DFT results

a-InGaZnO4, O atom (bonded to 3 In and 1 Zn; 2.52 Å from the defect) at an O vacancy holding one H (charge -1; as H on metal; the missing O was bonded to 2 In, 1 Ga and 1 Zn; nearest metals In at 2.1 Å, Ga at 2.1 Å, Zn at 2.2 Å, In at 2.3 Å and Zn at 3.3 Å)
functional: r²SCAN
remark: not checked against measurements; a learned potential made the glass; it may ionize in a larger cell; metals trap two of the electrons, and in HSE06 such forms are almost never as stable as charge +1; without the cell's charged background, about 0.2 eV higher per unit of positive charge; with the core hole its sign may differ
O 1s binding energy shift without final-state effects, relative to the O average in the defect-free film: 0.01 eV
ΔE_B(O 1s, initial state) with respect to the same site in the defect-free cell: -0.24 eV